Formula, Space group, Method, Transparency bandwidth above the lowest plasmon energy [eV], Width of the energy window where the principal components of Re ε differ in sign [eV], CIELAB chroma C*ab, Lightness L*, a*, b* value
trigonal Sr2LaO3, P-3m1, r2SCAN+rVV10, 0.41, 0.83, 47, 47, 39, 27
tetragonal InSnO2, I4mm, r2SCAN meta-GGA, 0.00, 0.74, 14, 40, 3, -13
tetragonal Sr3YO4, I4/mmm, r2SCAN meta-GGA, 2.90, 0.00, 77, 45, 58, 51
orthorhombic Tm3S4, Cmmm, r2SCAN+rVV10, 1.61, 0.27, 14, 38, -4, -13
cubic BaNi4F12, Im-3, r2SCAN meta-GGA, 4.70, 0.00, 31, 14, 30, -9
cubic Mg2NiGa, F-43m, r2SCAN meta-GGA, 0.00, 0.00, 5, 83, -5, 2
YSc2O4, Cmcm, r2SCAN meta-GGA, 3.54, 0.61, 49, 50, 23, 43
SiC9, Pnnm, r2SCAN+rVV10, 0.00, 0.61, 4, 60, -3, -3
Mg2Zr3N5, I4/mmm, r2SCAN+rVV10, 0.50, 0.51, 14, 44, -7, -13
3R-Ta2CS2, R-3m, r2SCAN meta-GGA, 0.00, 1.13, 8, 60, -2, -8
KB6, Pm-3m, r2SCAN meta-GGA, 0.97, 0.00, 71, 45, 70, 15
rhombohedral Li12Ca2La2Te3, R-3m, r2SCAN meta-GGA, 0.00, 0.00, 34, 87, -7, 33